First-principles data

crystal; symmetry; case; method; volume per atom [Å³/atom]
Ba2Ag2ZnO2S2; I4/mmm; -; LDA; 17.8
Ge2SiN4; Fd-3m; -0.75% (001) biaxial strain; GGA-PBEsol; 9.3
Cu3AsTe4; Pmn2_1; -0.75% (001) biaxial strain; GGA-PBEsol; 25.6
ordered MoPtS2.5Te1.5; P3m1; -; rVV10; 21.8